Calculated properties

Q: What does PBEsol (partly with r²SCAN force constants) + T-matrix and Boltzmann transport give for the carbon interstitial (Cᵢ) in beta-silicon nitride (q = -2, without phonon-carrier scattering, orientational average) (remark: the same calculation in r2SCAN missed its lab check on dopants that give free carriers; the defect's scattering is probably a little low; rough, as it's largely extrapolated to long waves; this method makes the pure crystal's conductivity far too high)?
A: The lattice thermal conductivity at 300 K (1e21 defects/cm³) is 25.6 W/(m K).

Task: estimate the HISS result for the carbon interstitial (Cᵢ) in ZB gallium arsenide (spin-polarized, total moment 1 μB at charge state +1 and 2 μB at charge state 0, not the lowest-energy structure but a metastable one at charge state +1) (remark: the spin is unsure; such values missed their lab check).
Answer: emission width at 0 K (electron capture at charge +1) 0.16 eV

Task: estimate the RPBE on rescaled r²SCAN geometries result for a free-standing wire, 0.56 nm across and running along [101̄0], of rhenium (Re) (P6₃/mmc, No. 194) (8-atom repeat unit) (remark: this method missed its lab check on elements' work functions).
Answer: work function 3.80 eV

Q: What does hybrid DFT (HSE06) give for a Si dangling bond (backed by three Si, a centre of the Pb family) with N in place of the Si near the interface of Si₂N₂O/Si(001) (at a depth of 0.9 Å in the Si from interface 1) (remark: one site in one model; not checked against measurements)?
A: The passivation reaction energy (negative if exothermic) exchanging atoms with N2 molecules and Si (Fermi level at mid-gap of Si) is 0.59 eV.

Task: estimate the ωB97M-V//ωB97X-D3(BJ) result for the gas-phase dissociative electron attachment e⁻ + WF6(thf) → WF5(thf) + F⁻ (thf: tetrahydrofuran) (remark: not checked against measurements).
Answer: thermochemical threshold energy at 0 K 0.34 eV

Q: What does DFT (r2SCAN) give for an O atom (bonded to 1 In and 3 Zn; 2.05 Å from the defect) at an O vacancy (charge +2; the missing O was bonded to 5 Zn; nearest metals Zn at 2.0 Å, Zn at 2.1 Å, Zn at 2.1 Å, Zn at 2.5 Å and Zn at 2.5 Å) in amorphous In-Zn-O with In:Zn = 1:2 (remark: such values missed their lab check; a learned potential made the glass; includes a lasting rearrangement of the glass)?
A: The quadrupole coupling C_Q of ¹⁷O is -2.97 MHz and the field-gradient asymmetry η is 0.58.

Q: What does LAK on r²SCAN geometries give for P-4m2 GaAlAs₂ with 6.8×10²⁰ Cd atoms/cm³ occupying 6.25% of the Ga positions (atomically ordered alloy, neutral dopants on a regular lattice, r2SCAN cell of the dopant-free crystal, SOC off) (remark: not checked against measurements)?
A: The band velocity relative to the undoped band's (corrected for the array's band folding, at the Fermi surface) is 0.93, the spectral weight kept by the unfolded band (at the Fermi surface) is 83 %, the share of the band on Cd (at the Fermi surface) is 4.8 % and the share of the band on the replaced atom before doping (at the Fermi surface) is 0.9 %.

Task: estimate the RPBE on rescaled r²SCAN geometries (VASP) result for Hf on Au's site at the coherent twin boundary on (111) in Au (Fm-3m) (remark: not checked against measurements).
Answer: segregation energy (on the site nearest the fault plane, negative if bound) 0.032 eV and segregation energy (on the lowest site near the fault, negative if bound) -0.008 eV

Task: estimate the DD-PBE0 on HSE06 geometries result for the selenium–vacancy complex (SeP–VIn) in zinc-blende indium phosphide (charge -1, spin 1/2, about Cs symmetry, nucleus: P with 3 In at 2.55 Å, with the most spin) (remark: the isotropic part lacks core polarization).
Answer: isotropic ³¹P hyperfine coupling a 227 MHz and axial ³¹P hyperfine coupling b (A∥ = a + 2b) 220 MHz

Q: What does rev-vdW-DF2 give for the reaction RhCl(CO)₂* + Al* → Rh(CO)₂* + AlCl* on the Rh(100) surface (remark: this method missed its lab check)?
A: The activation barrier from the separately adsorbed reactants is 0.16 eV.

Q: What does r²SCAN+rVV10 give for the band of the bend of OH bonded to Si (mixed with the Si-O stretch of OH bonded to Si; motion of the slab's own bonds; the lower in wavenumber of 2 such; 2 modes per cell) at the reacting site before the step O-HfCl3* + glycol → O-HfCl2(OCH2CH2OH)* + HCl (earlier: HfCl4 binds at O-H and loses Cl as HCl) on (101)-oriented alpha-cristobalite SiO₂ with 4.9 Q3 Si-OH surface sites per nm² (in-plane cell area of 1.6 nm²) (remark: less sure, as it couples to atoms that were held)?
A: The share of the named motion in the band is 63 %.

Task: estimate the DFT (r2SCAN) result for interstitial Ti in cubic La2O3 (Ia-3) (remark: the spin is unsure; a lower state may be missing).
Answer: local moment on the Ti atom (charge +2, in its PAW sphere) 1.38 μB, local moment on the Ti atom (charge +1, in its PAW sphere) 1.91 μB and local moment on the Ti atom (charge 0, in its PAW sphere) 1.89 μB

Task: estimate the r²SCAN+rVV10 result for the etch step *Y + *OH + HCl(g) → *Y-Cl + H2O(g) (HCl turning OH into H2O; once the site has reacted with 1 HCl) on bare bixbyite Y2O3(111) (1.94 nm² cell).
Answer: zero-point correction to the activation barrier (from the adsorbed state) -0.01 eV, zero-point correction to the transition-state energy (relative to the separated reactants) 0.03 eV, zero-point correction to the adsorption energy before reaction 0.04 eV and zero-point correction to the reaction energy (from the separated reactants to the separated products) 0.07 eV

Task: estimate the DD-r²SCAN result for the germanium–vacancy complex (GeGa–VN) in wurtzite gallium nitride (P6₃mc, No. 186) (spin-polarized, total moment 0 μB at charge state +2 and 1 μB at charge state +1, not the lowest-energy structure but a metastable one at charge state +1) (remark: the pair isn't bound at some charges; such values missed their lab check).
Answer: emission width at 0 K (hole capture at charge +1) 0.37 eV

Q: What does rev-vdW-DF2 on r²SCAN+rVV10 geometries give for one Ne atom in non-crystalline Al₃O₃N (most stable site in a single supercell, center 2.22 Å from the nearest unperturbed host atom, shortest guest–host distance d(Ne–O) = 2.39 Å) (remark: not checked against measurements; a learned potential made the glass)?
A: The solution energy (from the free gas, negative if bound) is 0.80 eV.

Q: What does r²SCAN on HSE06 geometries give for the calcium–zinc complex (CaAl–ZnAl) in α-alumina (charge -1, spin 1/2, about C1 symmetry, nucleus: Al with 6 O at 1.82 to 1.97 Å, 1.97 Å from the atom with the most spin)?
A: The quadrupole coupling eQVzz/h of ²⁷Al is 3.52 MHz and the net spin on the atom (in its Voronoi cell) is -0.007 electrons.

Q: What does PBEsol on HSE06 geometries give for the chlorine–nitrogen complex (ClO–NO) in monoclinic zirconia (charge -1, spin 1/2, on the O site with 4 Zr at a mean 2.21 Å and the O site with 3 Zr at a mean 2.09 Å, about C1 symmetry, nucleus: Zr with 6 O at 2.10 to 2.28 Å and 1 Cl at 2.42 Å, with the most spin) (remark: not checked against measurements)?
A: The quadrupole coupling eQVzz/h of ⁹¹Zr is -21.1 MHz.

Q: What does RPBE//rev-vdW-DF2 give for CH₂CHCHCCH₂* → CH₂CCHCCH₂* + H* on η2-CuAl(001) (Al/Cu-terminated, axis convention b < c < a)?
A: The activation barrier from the adsorbed reactant is 1.55 eV and the energy of the transition state relative to the gas-phase reactant is 0.16 eV.

Task: estimate the ωB97X-D3(BJ) result for the transition state of the gas-phase ligand exchange TaBr5 + BCl3 → TaBr4Cl + BBrCl2 (singlet path, step 1 of 2).
Answer: B-Br distance (bond that the reaction forms) 2.53 Å and B-Br Mayer bond order (bond that the reaction forms) 0.34

Q: What does G0W0@ωB97X-D3(BJ)//ωB97X-D3(BJ) give for gaseous SnMe3(NHtBu) (name: (tert-butylamido)trimethyltin) (remark: not checked against measurements)?
A: The binding energy of occupied level 14 (counted from the highest, with levels of like energy grouped) is 22.4 eV, the binding energy of occupied level 15 (counted from the highest, with levels of like energy grouped) is 23.7 eV and the binding energy of occupied level 16 (counted from the highest, with levels of like energy grouped) is 26.8 eV.

Q: What does hybrid DFT (HSE06) give for Hf on Al's site next to Hf on Al's site in wurtzite AlN (P63mc) (in its lowest form at each charge) (remark: the spin is unsure; not checked against measurements)?
A: The lowest principal value of the elastic dipole (positive if it expands the crystal) (charge 0) is 15.9 eV, the middle principal value of the elastic dipole (positive if it expands the crystal) (charge 0) is 24.2 eV and the highest principal value of the elastic dipole (positive if it expands the crystal) (charge 0) is 31.9 eV.

Task: estimate the DFT (r2SCAN) result for F at the coincidence interface of Cu(111) with Ti(0001) (one solute atom per 0.66 nm², matched at 4:3 surface cells, rotated by 30°, Ti strained by -0.6% and -0.6%) (remark: this method missed its lab check; an idealized interface, with no sites tried inside the Ti; the conductor would break within itself first).
Answer: Rice-Wang change in the work of separation per solute atom (negative if embrittling) (solute on the Cu fracture surface) 0.00 eV and change in the work of separation per area (solute on the Cu fracture surface) 0.00 J/m²

Task: estimate the HSE06 on r²SCAN geometries result for a Zn atom (bonded to 3 O and 1 H; to 4 O without the defect; 2.06 Å from the defect) at an O vacancy holding one H (charge +1; as H on metal; the missing O was bonded to 2 Ga and 1 Zn; nearest metals Ga at 1.8 Å, Zn at 2.1 Å, Ga at 2.7 Å, Ga at 3.6 Å and Ga at 3.6 Å) in amorphous Ga-Zn-O with Ga:Zn = 2:1 (remark: such values missed their lab check; a learned potential made the glass).
Answer: quadrupole coupling C_Q of ⁶⁷Zn 39.9 MHz

Q: What does HSE06 on r²SCAN geometries give for indium arsenide (InAs) (F4̄3m, No. 216) ([110] compression with full transverse and shear relaxation) (remark: past the first instability in r2SCAN; on a coarse k-mesh that may miss the band edges)?
A: The band gap (at r2SCAN's highest stress) is 0.00 eV.